Simulation summary

A neutral Li$_{\mathrm{i}}$ center in Y$_3$CuSiSe$_7$ (space group No. 173) (24 atoms per supercell, pure elements as reference) was studied in vdW-DF-cx (remark: doubtful: it includes the strain energy of another functional's geometry), where its defect formation energy equals 0.5 eV. Within r2SCAN, a neutral Ge-on-Co antisite in CoNiZnGe (space group F-43m) (32-atom cell, from the pure elements) is found to have a defect formation energy of 2.6 eV.